Simulation summary

At the HSE06 hybrid DFT level, Ta on Si's site in β-Si3N4 (P63/m) (remark: spin-orbit coupling matters here, and is left out; less sure for a partly filled d or f shell; the host's gap may be too narrow; this method missed its lab check) shows a transition level above valence band (+1/0) of 3.08 eV, a transition level below conduction band (+1/0) of 2.69 eV, a transition level above valence band (0/-1) of 4.31 eV, a transition level below conduction band (0/-1) of 1.46 eV, a transition level above valence band (-1/-2) of 5.08 eV and a transition level below conduction band (-1/-2) of 0.69 eV.

At the r2SCAN+rVV10 + transition-state theory with a kT/h prefactor level, near-interface V_O, a-Al2O3 on bixbyite In2O3(001) (5.2 Å into the amorphous Al2O3 from interface 1, total charge 0, reaction: the O vacancy + H2 → 2 H on its cations) (remark: one path at one site in one model; not checked against measurements) shows a log10 of the zero-point-corrected forward rate per second (at 125 °C) of 2.9, a log10 of the zero-point-corrected forward rate per second (at 400 °C) of 7.2, a log10 of the zero-point-corrected reverse rate per second (at 125 °C) of -15.8 and a log10 of the zero-point-corrected reverse rate per second (at 400 °C) of -3.8.